Calculated properties

When a Sc substitutional on Al in Pb2AlTaO6 in Fm-3m (1 in 4) is calculated with HSEsol (remark: doubtful), the calculated largest gap near E_F is 3.784 eV and the calculated HOMO-LUMO energy gap ΔE_HL is 3.784 eV.
We ran PBE0 on a Se substitutional on O in K2H6PbO6 in R-3 (1 in 24) and found that its calculated largest gap near E_F is 3.255 eV and its calculated HOMO-LUMO energy gap ΔE_HL is 3.255 eV.
We ran hybrid DFT (HSE06) on a La substitutional on Ca in kutnohorite CaMnC2O6 (1 in 4) and found that its calculated largest gap near E_F is 4.543 eV, its calculated HOMO-LUMO energy gap ΔE_HL is 0.000 eV, its total spin magnetic moment of the cell is 19 Bohr magnetons and its largest local magnetic moment (spin contribution) is 4.572 Bohr magnetons.
We ran hybrid DFT (HSE06) on a neutral P monovacancy in SrLa2P2N6 in P-1 (33-atom cell) and found that its calculated largest gap near E_F is 1.978 eV, its calculated HOMO-LUMO energy gap ΔE_HL is 1.978 eV, its total spin magnetic moment of the cell is 1 Bohr magnetons and its largest local magnetic moment (spin contribution) is 0.194 Bohr magnetons.
We ran r2SCAN+D3(BJ) on a Sn substitutional on B in copper(I) tetracyanoborate in P-43m (1 in 4) and found that its calculated largest gap near E_F is 2.755 eV and its calculated HOMO-LUMO energy gap ΔE_HL is 0.000 eV.
When a C substitutional on N (site 7 of 7) in Ga4Al3N7 in R3m (14.3% C) is calculated with DFT-PBEsol (remark: doubtful), the calculated largest gap near E_F is 0.949 eV.
When a Na substitutional on Al in WAlO4 in C2/m (1 in 6) is calculated with DFT-PBEsol, the calculated largest gap near E_F is 1.396 eV and the calculated HOMO-LUMO energy gap ΔE_HL is 1.396 eV.
We ran DD-RSH-CAM on a neutral Sc-on-In antisite (site 2 of 2) in YScIn2N4 in C2/m (32-atom cell) and found that its calculated largest gap near E_F is 2.373 eV and its calculated HOMO-LUMO energy gap ΔE_HL is 2.373 eV.